1. the aqueous cleavage of the Si-Ge bond of Si(OH)2F-GeH3 (a cluster model of SiGe) by water, 3 further explicit waters, in pure water, associative path: ωB97M-V/C-PCM//B3LYP-D4 (remark: this method missed its lab check; the change with temperature is unreliable; ωB97M-V's barriers for Ge and SiGe are far above those from measured etch rates) log10 of the Eyring rate constant per bond (s⁻¹) in pure water at 80 °C -0.2, log10 of the Eyring rate constant per bond (s⁻¹) in pure water at 160 °C 0.6